| Formula | Case | Theory | Remark | A_iso(²⁹Si) [MHz] | Axial spin-dipolar term b of the ²⁹Si A-tensor (A∥ = a_iso + 2b) [MHz] |
|---|---|---|---|---|---|
| silicon | defect pair of a substitutional gold dopant and the fluorine interstitial (Au_Si–F_i), charge +1, spin 1/2, about Cs symmetry, nucleus: Si with 4 Si at 2.35 to 2.36 Å, 3.69 Å from the atom with the most spin, mean of 2 alike | HSE06 | the isotropic part lacks core polarization | -15.7 | -2.86 |
| 4H-silicon carbide | defect pair of a fluorine-on-carbon substitution and the fluorine interstitial (F_C–F_i), 4H polytype, charge +1, spin 1/2, on the quasi-cubic site of C, about C1 symmetry, nucleus: Si with 1 F at 1.82 Å and 3 C at 1.83 to 1.86 Å, with the most spin | DD-PBE0 on HSE06 geometries | probably depends on the cell's size; the isotropic part lacks core polarization | -38.4 | -17.3 |